Computed values

Formula, Symmetry, System, Method, Result
ferroelectric orthorhombic HfO2 (1 0 0) surface, -, film thickness 13.2 Å, HSE06@PBE, ionization potential 8.29 eV
Ti2Ni, Fm-3m, "Ni-site Pt, 1/8 substitution", PBEsol, substitution energy -1.33 eV
Zn8Cd2TeS5Se4, Pm, -, LDA, energy of formation -0.68 eV per atom
LiH2OBr, Cmcm, "neutral O self-interstitial, 40-atom supercell", PBEsol, largest shift of a host atom 0.539 Å